According to HSE06 on r²SCAN geometries, an O atom (neighbours Zn at 1.86 Å (which has 4 O), Zn at 1.87 Å (3 O), Zn at 1.95 Å (4 O); 2.81 Å from the defect) at an O vacancy holding two H (charge 0; as two H on metals; the missing O was bonded to 4 Zn; nearest metals Zn at 1.7 Å, Zn at 1.8 Å, Zn at 2.8 Å, Zn at 2.9 Å and Zn at 3.7 Å) in amorphous GaZnO_x (Ga/Zn = 1/5) (remark: such values missed their lab check; a learned potential made the glass) has a quadrupole coupling C_Q of ¹⁷O of 4.15 MHz and a field-gradient asymmetry η of 0.59.